At the MACE-MPA-0 (machine-learned potential) level, B4Al2N3P3 in C222 (remark: doubtful: it relaxed to a cell whose proportions differ from the given one's by over 8%) shows a ΔE_f of -0.33 eV atom⁻¹.
According to DFT-PBEsol, aluminum niobate in #65 has a lowest zone-center optical phonon frequency (negative if imaginary) of -46.79 cm^-1, a mean electronic dielectric constant ε_∞ of 5.166 and an orientationally averaged refractive index in the long-wavelength limit of 2.273.
According to DFT (r2SCAN), Ni1 P1 Zr2 in #38 has a N(E) within ~0.2 eV of E_F of 0.724 states/eV per atom, an average Fermi velocity of 2.918 10⁵ m/s, a Drude plasma energy ħω_p averaged over directions of 3.230 eV and a product of resistivity and electron mean free path, averaged over directions of 15.11 10⁻¹⁶ Ω m².
According to DFT (r2SCAN), Br1 F4 I3 Rb4 in #38 (uniaxially strained by +0.5% along [001]) (remark: without LO-TO splitting) has a highest optical phonon frequency at Γ of 262 cm^-1.
According to hybrid DFT (HSE06), Ca2HfZrP4 in P2/m (on the lattice of Sr2HfZrP4) has a calculated E_gap of 0.00 eV.
At the DFT (LDA) level, CrB-type yttrium monosilicide (uniaxially strained by +1.6% along [100]) shows a N(E) within ~0.2 eV of E_F of 0.519 states/eV per atom, an average Fermi velocity of 4.374 10⁵ m/s, a strain energy E_s of 2.383 meV per atom and a tension-positive uniaxial stress of 2.332 GPa.
According to DFT (r2SCAN), BaZn3Al4 in P4/mmm has a calculated E_gap of 0.00 eV.
According to MVS, RbCaAuS2 in Cmme has a CBM effective mass of 0.58 m_0.
According to hybrid DFT (HSE06), O1 Ti3 in #65 has a calculated E_gap of 0.00 eV.
At the DFT-PBEsol level, Ge1 Ni2 Pd1 Pt1 Si1 in #99 shows an elastic stiffness constant C33 of 358.1 GPa, an elastic stiffness constant C44 of 62.82 GPa, a Hill-averaged Poisson ratio of 0.357, a speed of sound (longitudinal, polycrystalline) of 5.170 km/s, a polycrystalline transverse sound velocity of 2.440 km/s and a Debye temperature from elastic constants of 348.6 K.
According to DFT (LDA), AgZnGaAl2 in I4mm (on the lattice of MgZnGaAl2) has a N(E) within ~0.2 eV of E_F of 0.305 states/eV per atom.
At the SevenNet-0 (machine-learned potential) level, Mg3 O1 Zn1 in #221 (remark: without LO-TO splitting) shows a highest optical phonon frequency at Γ of 438 cm^-1.
According to DFT (r2SCAN), NaLiAg2HfS4 in P-42m has a lowest zone-center optical phonon frequency (negative if imaginary) of 37.58 cm^-1, a mean electronic dielectric constant ε_∞ of 4.097, an orientationally averaged refractive index in the long-wavelength limit of 2.024 and a birefringence (n_e − n_o) of -0.177.
According to rVV10, zirconium diselenide in #186 (at the lattice parameters of TiSe2) has a lowest zone-center optical phonon frequency (negative if imaginary) of 28.43 cm^-1.
According to hybrid DFT (HSE06), Ru2CuAl3 in P4/mmm (remark: doubtful: it includes the strain energy of another functional's geometry) has a ΔE_f of -0.74 eV atom⁻¹.
According to DFT (r2SCAN), Nb1 Ti1 V1 W1 in #216 (under biaxial strain of +0.75% in the (001) plane) has a V/N of 16.0 Å³ per atom.